Calculated properties

## FeSiW (space group F4̄3m, no. 216), Fe-57 Moessbauer spectrometry
r²SCAN results
isomer shift (IS) at the Fe site relative to α-Fe: -0.39 mm/s
quadrupole splitting ΔEQ of Fe: 0.00 mm/s

## C₁₆H₁₁FeNO₅S₂ (space group P1̄, no. 2), Fe-57 Moessbauer spectrometry
r2SCAN+rVV10 results
isomer shift (IS) at the Fe site relative to α-Fe: -0.24 mm/s
quadrupole splitting ΔEQ of Fe: 1.12 mm/s
electric field gradient (EFG) Vzz at iron nuclei: 6.35 ×10²¹ V/m²
asymmetry parameter of the electric field gradient at Fe: 0.62